Simulation summary

| Compound | Symmetry | Case | Method | Result |
|---|---|---|---|---|
| Ti4CuNi | No. 123 | - | PET-OMat-S (machine-learned potential) | compression modulus 127 GPa |
| Hg2CuTi-type Mn2CoGe | - | In replacing Ge, substituted fraction x = 1/8 | PET-OMat-S (machine-learned potential) | substitutional energy 1.69 eV |
| LaCoGa6 | No. 123 | Ge replacing Ga (next to 2 Co and 3 Ga), substituted fraction x = 1/24 | DFT-r2SCAN | mean density of states in a window of roughly ±0.4 eV centred on EF 0.377 states/eV per atom |
| CsMgI3 (10-10) | No. 194 | 7.0 Å thick layer | DFT-HSE06 | E_vac − E_VBM 5.97 eV |